Relaxed structures from a DFT study of C on Si's site near the interface of SiO2 on the polar faces of 4H-SiC (model 3)

They can include metastable forms and reference structures, such as a clean host or a free molecule. Learned potentials proposed many of the starting structures, and made any amorphous part.

A periodic cell (C183H16O124Si237, charge +1, net moment 1 μB), relaxed in HSE06:
560
Lattice="10.6704 11.089 0 -11.524 11.089 0 -0.2774 0.1456 26.3739" pbc="T T T"
C 4.118 4.495 0.607
C 3.275 7.487 0.596
C 3.687 15.583 0.615
C 2.845 18.572 0.596
C -0.972 3.014 0.736
C 1.151 5.222 0.748
C -5.592 9.644 0.69
C 5.507 9.649 0.686
C -3.494 11.877 0.682
C 7.604 11.88 0.679
C -6.496 12.614 0.707
C 4.599 12.617 0.71
C -1.397 14.102 0.741
C -4.391 14.854 0.682
C 6.702 14.854 0.686
C 0.036 0.055 0.757
C 1.954 2.183 0.752
C -1.807 5.969 0.797
C -4.79 6.71 0.773
C 6.311 6.712 0.767
C 0.331 8.174 0.796
C -2.588 8.98 0.822
C 8.51 8.982 0.824
C -8.688 10.412 0.841
C 2.409 10.415 0.837
C -0.391 11.144 0.757
C 1.527 13.273 0.758
C 0.724 16.31 0.757
C -2.23 17.057 0.803
C -0.095 19.262 0.803
Si -7.812 13.84 1.236
Si 3.283 13.841 1.246
Si 0.722 3.498 1.338
Si -2.255 4.244 1.325
Si 2.863 5.741 1.263
Si -6.091 7.941 1.31
Si 5.011 7.945 1.303
Si -6.913 10.884 1.288
Si 4.185 10.887 1.286
Si -1.755 12.353 1.283
Si 9.342 12.354 1.281
Si -4.789 13.116 1.313
Si 6.307 13.118 1.316
Si 0.297 14.587 1.348
Si -2.678 15.332 1.327
Si -5.678 16.071 1.301
Si 5.414 16.071 1.31
Si 2.435 16.829 1.273
Si -0.11 6.457 1.367
Si -3.073 7.205 1.354
Si 2.027 8.662 1.373
Si -0.871 9.447 1.412
Si -3.925 10.182 1.374
Si 7.174 10.186 1.372
Si -0.534 17.546 1.377
Si -3.497 18.295 1.353
Si 1.601 19.748 1.379
Si -1.297 20.537 1.414
Si -9.901 11.635 1.627
Si 1.195 11.635 1.628
C 0.743 3.499 3.23
C -2.246 4.238 3.22
C 2.882 5.731 3.175
C -3.084 7.216 3.239
C -6.091 7.942 3.207
C 5.009 7.945 3.198
C -3.933 10.162 3.246
C 7.165 10.165 3.245
C -6.931 10.888 3.204
C 4.166 10.89 3.202
C -1.796 12.365 3.207
C 9.301 12.366 3.206
C -4.798 13.11 3.203
C 6.298 13.112 3.205
C -7.803 13.849 3.163
C 3.292 13.851 3.173
C 0.318 14.588 3.24
C -2.672 15.326 3.222
C -5.666 16.069 3.192
C 5.428 16.07 3.201
C 2.456 16.82 3.185
C -3.509 18.306 3.237
C -0.102 6.46 3.25
C 2.038 8.669 3.259
C -0.922 9.426 3.29
C -0.526 17.549 3.26
C 1.612 19.756 3.267
C -1.348 20.517 3.291
C -9.911 11.634 3.419
C 1.185 11.633 3.419
Si 2.456 3.998 3.813
Si -3.525 5.475 3.839
Si 4.585 6.218 3.814
Si 6.722 8.435 3.846
Si -5.225 11.387 3.848
Si 5.872 11.389 3.848
Si -3.087 13.598 3.838
Si 8.01 13.599 3.838
Si -6.089 14.345 3.812
Si 5.006 14.346 3.821
Si 2.029 15.091 3.832
Si -3.949 16.564 3.834
Si 4.154 17.305 3.836
Si 0.308 1.794 3.906
Si -0.536 4.737 3.855
Si 1.605 6.948 3.855
Si -1.374 7.697 3.878
Si -4.377 8.432 3.852
Si -7.356 9.17 3.865
Si 3.741 9.171 3.855
Si 0.765 9.887 3.944
Si -2.22 10.653 3.874
Si 8.878 10.654 3.875
Si -8.18 12.138 3.885
Si 2.915 12.139 3.888
Si -0.118 12.882 3.91
Si -0.961 15.825 3.864
Si 1.182 18.034 3.874
Si -1.799 18.787 3.881
Si 0.34 20.975 3.948
C 2.46 3.997 5.715
C -3.52 5.476 5.736
C 4.59 6.219 5.709
C 1.607 6.955 5.746
C -4.376 8.427 5.747
C 6.721 8.43 5.741
C -5.224 11.383 5.742
C 5.872 11.384 5.742
C -3.089 13.601 5.737
C 8.009 13.603 5.737
C -6.084 14.346 5.715
C 5.013 14.346 5.721
C 2.034 15.09 5.736
C -3.948 16.565 5.732
C 4.159 17.307 5.733
C 0.32 1.79 5.789
C -0.525 4.741 5.753
C -1.377 7.695 5.772
C -7.358 9.176 5.762
C 3.739 9.174 5.753
C 0.76 9.9 5.82
C -2.229 10.647 5.767
C 8.868 10.65 5.769
C -8.195 12.137 5.774
C 2.901 12.134 5.774
C -0.108 12.875 5.791
C -0.954 15.828 5.758
C 1.184 18.041 5.767
C -1.804 18.786 5.771
C 0.334 20.992 5.821
Si 2.887 5.722 6.314
Si -4.802 13.11 6.345
Si 6.295 13.114 6.347
Si -5.659 16.074 6.329
Si 5.438 16.073 6.349
Si 0.759 3.516 6.371
Si -2.235 4.244 6.354
Si -0.094 6.465 6.375
Si -3.089 7.199 6.368
Si -6.083 7.937 6.373
Si 5.015 7.937 6.351
Si 2.041 8.669 6.394
Si -0.955 9.415 6.41
Si -3.942 10.148 6.37
Si 7.155 10.151 6.368
Si -6.925 10.896 6.385
Si 4.171 10.896 6.379
Si -9.913 11.643 6.402
Si 1.185 11.642 6.405
Si -1.812 12.373 6.382
Si 9.285 12.377 6.384
Si -7.783 13.865 6.355
Si 3.313 13.864 6.368
Si 0.33 14.602 6.386
Si -2.662 15.331 6.354
Si 2.46 16.81 6.375
Si -0.522 17.554 6.387
Si -3.515 18.29 6.36
Si 1.615 19.759 6.411
Si -1.381 20.505 6.41
C -2.219 4.25 8.237
C 2.885 5.726 8.189
C 5.01 7.929 8.249
C -4.809 13.11 8.229
C 6.293 13.109 8.23
C -7.794 13.871 8.249
C 3.306 13.859 8.25
C -2.659 15.337 8.237
C -5.666 16.079 8.226
C 5.439 16.074 8.236
C -3.509 18.293 8.244
C -1.378 1.287 8.262
C 0.77 3.52 8.274
C -0.079 6.475 8.28
C -3.075 7.201 8.254
C -6.084 7.936 8.262
C 2.037 8.668 8.296
C -0.951 9.419 8.301
C -3.941 10.141 8.258
C 7.154 10.139 8.257
C -6.936 10.901 8.269
C 4.161 10.888 8.261
C -9.918 11.646 8.297
C 1.18 11.636 8.302
C -1.81 12.368 8.257
C 0.333 14.599 8.275
C 2.457 16.812 8.265
C -0.516 17.563 8.277
C 1.61 19.765 8.299
C -1.378 20.509 8.3
Si -3.937 3.755 8.832
Si 4.141 4.508 8.819
Si 3.308 7.419 8.847
Si -4.375 14.841 8.825
Si 2.04 2.279 8.916
Si -0.944 3.012 8.875
Si 1.208 5.246 8.851
Si -1.788 5.976 8.88
Si -4.784 6.712 8.865
Si 6.316 6.715 8.851
Si 0.327 8.2 8.941
Si -2.654 8.916 8.919
Si -5.654 9.662 8.884
Si 5.44 9.655 8.877
Si -8.639 10.402 8.916
Si 2.462 10.394 8.916
Si -0.537 11.147 8.929
Si 10.562 11.147 8.927
Si -3.519 11.872 8.858
Si 7.581 11.873 8.854
Si -6.524 12.636 8.872
Si 4.576 12.623 8.868
Si 1.614 13.368 8.918
Si -1.382 14.091 8.87
Si 3.727 15.576 8.885
Si 0.755 16.326 8.91
Si -2.223 17.068 8.874
Si 2.882 18.525 8.92
Si -0.096 19.284 8.943
Si -3.08 20.005 8.914
C -3.919 3.758 10.695
C -4.762 6.717 10.74
C -3.536 11.868 10.729
C 7.575 11.859 10.722
C -1.396 14.086 10.746
C -4.419 14.863 10.685
C -5.198 17.808 10.727
C -0.116 0.066 10.834
C -0.9 3.03 10.755
C 3.959 4.671 10.778
C 1.428 5.318 10.832
C -1.716 5.978 10.765
C 3.244 7.192 10.827
C -2.644 8.909 10.83
C 5.409 9.607 10.761
C -5.665 9.67 10.769
C 2.462 10.346 10.813
C -8.646 10.409 10.809
C -0.548 11.157 10.837
C 4.564 12.61 10.75
C -6.563 12.686 10.758
C -9.483 13.369 10.824
C 1.616 13.361 10.824
C 3.722 15.572 10.777
C 0.749 16.325 10.808
C -2.21 17.074 10.757
C 2.876 18.519 10.826
C -3.072 19.992 10.824
C 2.883 5.724 10.946
C 0.328 8.222 10.858
C -0.091 19.297 10.86
Si -2.195 4.254 11.313
Si -5.217 4.987 11.297
Si -4.821 13.124 11.275
Si 6.294 13.111 11.27
Si -2.67 15.345 11.296
Si -5.707 16.12 11.281
Si 0.813 3.543 11.425
Si -3.05 7.157 11.43
Si -6.07 7.924 11.383
Si 5.006 7.853 11.378
Si -3.951 10.145 11.382
Si 7.143 10.128 11.371
Si -6.942 10.92 11.393
Si 4.166 10.874 11.389
Si -9.925 11.641 11.438
Si 1.178 11.626 11.434
Si -1.869 12.388 11.422
Si 9.249 12.393 11.413
Si 0.302 14.6 11.404
Si -3.498 18.249 11.428
Si -0.013 6.5 11.467
Si 2.031 8.626 11.502
Si -9.046 8.694 11.486
Si -0.959 9.448 11.514
Si -7.825 13.929 11.484
Si 3.332 13.862 11.465
Si 2.446 16.788 11.47
Si -0.514 17.564 11.458
Si -1.379 20.526 11.506
C -2.178 4.264 13.135
C -5.24 4.993 13.109
C -4.822 13.09 13.08
C 6.286 13.093 13.075
C -2.635 15.35 13.113
C -5.713 16.07 13.088
C 5.007 7.869 13.247
C 7.132 10.116 13.238
C 0.733 3.543 13.308
C -3.069 7.108 13.348
C -6.071 7.885 13.253
C -3.963 10.115 13.254
C -6.918 10.897 13.276
C 4.186 10.88 13.269
C -9.929 11.68 13.317
C 1.177 11.678 13.311
C -1.924 12.398 13.346
C 9.177 12.401 13.323
C 0.272 14.612 13.281
C -3.515 18.195 13.349
C -0.049 6.495 13.373
C -9.018 8.723 13.414
C 2.079 8.702 13.441
C 3.366 13.872 13.442
C 2.434 16.767 13.426
C -0.497 17.58 13.376
C -0.948 9.468 13.469
C -7.753 13.89 13.468
C -1.38 20.551 13.462
Si 0.227 1.798 13.827
Si -2.818 2.661 13.842
Si -4.359 8.354 13.829
Si 6.732 8.364 13.82
Si -5.206 11.428 13.768
Si 5.894 11.43 13.756
Si -0.195 12.89 13.831
Si -3.256 13.751 13.842
Si -0.574 4.775 13.898
Si -3.562 5.269 13.869
Si 4.662 6.146 13.919
Si -8.182 12.115 13.925
Si 2.93 12.115 13.913
Si -5.89 14.389 13.874
Si 5.22 14.396 13.873
Si -1.026 15.854 13.878
Si -4.013 16.354 13.851
Si 4.203 17.23 13.854
C 2.855 5.679 13.964
Si -1.39 7.691 13.998
Si -7.244 9.164 13.952
Si 3.852 9.16 13.961
Si -2.329 10.67 13.992
Si 8.772 10.671 13.975
Si 1.955 15.006 14.029
Si 1.22 18.088 14.028
Si -1.822 18.773 14.002
Si -10.298 9.985 14.053
Si 0.799 10.004 14.063
Si 2.372 3.875 14.182
Si 1.587 7.037 14.16
C -3.936 3.733 15.086
C -4.381 14.831 15.075
O 0.024 1.829 15.431
O 6.715 8.311 15.442
O -5.073 11.659 15.379
O 6.022 11.662 15.367
O -0.337 12.959 15.44
O -0.822 4.868 15.532
O 5.11 5.983 15.488
H -1.404 7.648 15.477
O -4.39 8.247 15.452
O -8.153 11.939 15.549
O 2.992 11.926 15.533
O -1.342 15.921 15.505
O 4.427 17.021 15.461
H -1.846 18.747 15.483
O -6.863 9.146 15.577
O 4.228 9.123 15.588
O -2.645 10.683 15.622
O 8.455 10.705 15.606
O -10.089 10.205 15.696
O 0.999 10.267 15.7
O 1.614 14.73 15.656
O 1.348 18.296 15.661
O 2.003 3.504 15.767
O 1.51 7.341 15.78
H -3.934 3.724 16.171
H -4.379 14.841 16.159
Si -3.991 11.104 16.445
Si 7.115 11.132 16.433
Si -5.545 8.738 16.475
Si 5.569 8.776 16.485
Si 0.579 13.747 16.506
Si 0.911 2.55 16.561
Si -9.156 11.216 16.596
Si 1.959 11.266 16.589
Si -0.557 4.859 17.13
Si 4.785 6.099 17.061
Si -1.024 15.98 17.09
Si 4.279 17.129 17.058
Si 1.432 17.851 17.217
O 3.215 5.969 17.279
Si 1.831 6.764 17.262
O -4.799 9.945 17.257
O 6.304 9.988 17.262
O 1.275 12.552 17.323
O 7.487 12.314 17.446
O -9.94 12.425 17.36
O -0.121 3.347 17.514
O -5.886 7.526 17.483
O 5.269 7.577 17.523
O -3.616 12.281 17.463
O -0.432 14.528 17.492
O 0.153 16.97 17.467
O 2.744 16.965 17.469
O 0.709 5.702 17.593
O -8.369 10.52 17.806
O 2.689 10.525 17.808
O 5.074 15.943 17.787
O -6.037 15.986 17.846
O -1.733 5.542 18.008
O -2.201 16.588 18.025
O 1.396 18.933 18.415
O 1.839 7.788 18.505
Si 7.183 12.759 18.949
Si -3.925 12.751 18.956
O -4.498 14.26 18.984
O 6.616 14.269 19
Si -5.797 15.189 19.226
Si 5.3 15.187 19.196
O -0.589 7.655 19.445
Si -8.516 10.531 19.422
Si 2.578 10.529 19.425
Si -1.903 17.363 19.448
O -1.01 18.732 19.43
Si -1.475 6.283 19.452
O -7.057 14.264 19.637
O 4.046 14.256 19.62
O -4.996 11.769 19.684
O 6.11 11.772 19.668
Si 0.488 19.304 19.719
Si 0.905 8.214 19.769
O -9.937 9.826 19.828
O 1.162 9.822 19.849
O -2.534 12.695 19.78
O 8.576 12.679 19.769
O -7.265 9.622 19.923
O 3.835 9.616 19.907
O -2.934 6.69 19.984
O -8.462 12.031 20.049
O -3.354 17.782 19.999
O 2.639 12.026 20.054
O -5.112 5.217 20.327
O -0.71 5.179 20.371
O -5.511 16.281 20.376
O -1.125 16.266 20.365
O 5.858 7.845 20.522
O -5.227 7.867 20.505
Si -4.328 6.555 20.775
Si -7.682 13.266 20.761
Si 3.424 13.266 20.753
Si -4.744 17.638 20.799
Si -6.32 8.935 21.039
Si 4.77 8.931 21.034
O 1.324 7.637 21.229
O 0.942 18.716 21.169
Si -5.246 11.687 21.295
Si 5.859 11.684 21.278
Si -2.474 12.774 21.387
Si 8.636 12.752 21.376
O -5.508 10.157 21.744
O 5.59 10.154 21.727
O -6.505 12.62 21.668
O 4.605 12.622 21.655
O 2.51 14.141 21.75
O -1.652 3.152 21.815
Si -0.744 4.477 21.825
O -8.6 14.144 21.752
O -2.1 14.266 21.825
Si -1.165 15.575 21.823
O -7.281 8.133 22.048
O 3.794 8.15 22.047
O -1.41 11.74 22.01
O 9.694 11.714 22.001
O -3.927 12.33 21.976
O 7.181 12.315 21.964
O 2.794 5.711 22.101
O 2.368 16.789 22.096
O -3.979 6.384 22.349
Si 2.464 7.284 22.322
Si 2.048 18.366 22.3
O 0.702 4.151 22.433
O 0.277 15.223 22.424
O -4.389 17.484 22.372
Si 2.3 4.26 22.621
Si 1.875 15.341 22.619
O -1.472 5.509 22.808
O -1.869 16.63 22.802
O -2.338 9.635 23.28
O 8.773 9.613 23.28
Si -2.855 5.992 23.429
Si -3.258 17.077 23.44
Si 9.507 11.046 23.452
Si -1.596 11.063 23.456
O 2.026 7.597 23.886
O 1.604 18.683 23.864
O -11.22 11.042 24.125
O -0.126 11.049 24.125
O 2.712 4.192 24.203
O 2.275 15.276 24.204
O -2.424 7.274 24.292
O -2.857 18.352 24.328
Si -3.024 8.736 24.435
Si -3.448 19.82 24.441
O -3.381 4.942 24.509
O -4.628 8.623 24.547
O 6.469 8.636 24.541
O -2.502 11.914 24.478
O 8.594 11.897 24.467
O -3.761 15.993 24.497
O -6.246 15.215 24.62
O 4.832 15.181 24.632
O -7.123 9.097 24.701
O 3.975 9.106 24.701
O -5.14 11.1 24.687
O 5.951 11.117 24.686
O -4.388 13.513 24.679
O 6.744 13.53 24.676
O 4.085 6.403 24.773
O 3.653 17.479 24.774
Si 3.917 4.82 25.11
Si -7.92 7.721 25.057
Si 3.181 7.73 25.065
Si 3.479 15.898 25.116
Si -5.705 9.669 25.209
Si 5.393 9.681 25.205
Si -3.935 12.078 25.203
Si 7.167 12.084 25.198
Si -4.767 14.963 25.202
Si 6.319 14.965 25.207
Si -10.701 11.487 25.576
Si 0.395 11.491 25.576
O 1.364 1.967 25.729
O 0.936 13.06 25.734
O -2.539 9.41 25.814
O 8.558 9.415 25.816
O -9.355 10.555 25.808
O 1.743 10.56 25.805
H -1.219 3.181 26.013
H 0.818 5.359 26.024
H 6.054 6.861 26.047
H -6.764 12.739 25.983
H 4.328 12.747 25.986
H -1.638 14.271 26.018
H 0.392 16.448 26.033
H -2.059 6.134 26.081
H -5.049 6.857 26.052
H 0.051 8.334 26.074
H -2.475 17.222 26.089
H -0.374 19.418 26.08
